polar orthorhombic HfO$_2$ (space group Pca2_1) with 6.25% of the cations replaced by Y and 6.25% by Nb, uniform switching with polar-spacer interchange, (001) film, ε$_{biax}$ = -2%, one quasirandom Hf$_{28}$Y$_2$Nb$_2$O$_{64}$ cell; r2SCAN+rVV10; volume per cation site (at the transition state) 32.43 Å³; calculated band gap (at the transition state) 3.58 eV
a-InGaZnO (In:Ga:Zn = 1:4:1), Ga atom (bonded to 4 O; 2.43 Å from the defect) at an O vacancy (charge 0; the missing O was bonded to 3 Ga; nearest metals Ga at 1.4 Å, Ga at 1.7 Å, Ga at 2.4 Å, Ga at 3.5 Å and In at 3.6 Å); LAK on r2SCAN geometries (remark: such values missed their lab check; a learned potential made the glass); quadrupole coupling C_Q of ⁷¹Ga 26.5 MHz
MgZnSe$_2$ (P-4m2, no. 115), $\mathrm{Cd_{Mg}}$, atomically ordered alloy; DD-RSH-CAM (remark: a charge may not be stable); transition level above valence band (+2/0) 0.05 eV; transition level below conduction band (+2/0) 3.70 eV
β-Si$_3$N$_4$, $\mathrm{Ti_{Si}}$–$\mathrm{Mg_{Si}}$, charge -1, spin 1/2, about C1 symmetry, nucleus: Si with 4 N at 1.72 to 1.74 Å, 1.74 Å from the atom with the most spin, the lower in isotropic coupling's size of 2 such; hybrid DFT (HSE06) (remark: the isotropic part lacks core polarization); isotropic ²⁹Si hyperfine coupling a 28.1 MHz; axial ²⁹Si hyperfine coupling b (A∥ = a + 2b) 0.41 MHz